Computed values

Q: What does r2SCAN+rVV10 give for the band of the Ge-Si stretch of SiH3 bonded to Ge (one mode per cell) at the reacting site after the step SiH3Cl(g) → SiH3* + Cl* (at the two atoms of one dimer (bare Ge and bare Ge)) on otherwise H-passivated Si(001)-(2×1) surface (cell area 2.4 nm²) (remark: the product may have lower forms)?
A: The mean length of the bonds involved in the stretch is 2.379 Å and the longitudinal Cartesian force constant between the bonded atoms is 8.4 eV/Å².

Task: estimate the r2SCAN+rVV10 result for the band of the Si-O stretch of OH bonded to Si (mixed with the bend of OH bonded to Si; the 3rd highest in wavenumber of 3 such; one mode per cell) at the reacting site after the step O-H* + O-Ru(C5H5)* → (O)2Ru* + CpH (earlier: RuCp2 binds at O-H and loses Cp as CpH) on amorphous SiO2 with 4.1 OH/nm² (cell area 1.5 nm²) (remark: one small patch, and a learned potential made the glass; the product may have lower forms).
Answer: mean length of the bonds involved in the stretch 1.617 Å, longitudinal Cartesian force constant between the bonded atoms 28.1 eV/Å² and relative weight of the specified vibration in the band 51 %

Q: What does r2SCAN+rVV10 give for the band of the N-H stretch of hydrogen-bonded NH bonded to two Si (the higher in wavenumber of 2 such; one mode per cell) at the reacting site after the step N-H* + SiCl4 → N-SiCl3* + HCl on (0001)-oriented β-Si3N4 with 6.0 NH2 and 6.0 NH surface species per nm² (cell area 1.5 nm²) (remark: the product may have lower forms)?
A: The mean length of the bonds involved in the stretch is 1.026 Å, the longitudinal Cartesian force constant between the bonded atoms is 36.0 eV/Å² and the d(H···N) is 2.11 Å.

Q: What does rev-vdW-DF2 give for the band of the W-F stretch of F bonded to W (mixed with the bend of OH bonded to Ga and W; the higher in wavenumber of 2 such; one mode per cell) at the reacting site after the step O-H* + WF6 → O-WF5* + HF on amorphous InGaZnO4 with 6.9 OH per nm² (1.2 nm² cell) (remark: one small patch, and a learned potential made the glass; the product may have lower forms)?
A: The mean length of the bonds involved in the stretch is 1.878 Å.